Simulation summary

bare ruthenium(0001), Co(CO)3(NO) adsorbed on a full inhibitor layer of (dimethylamino)trimethylsilane (bound by SiMe3(NMe2) → SiC5H14N* + ½ H2; 1.9 per nm²), less one molecule per cell,, cell footprint 1.57 nm² / r2SCAN+rVV10 / d$_{min}$(N_molecule–Ru_surface): 1.93 angstrom / d$_{min}$(C_molecule–Ru_surface): 1.93 angstrom / elevation of the precursor's Co above the highest non-hydrogen atom of the undisturbed layer: -2.5 angstrom / Bader charge of the adsorbate: -1.11 e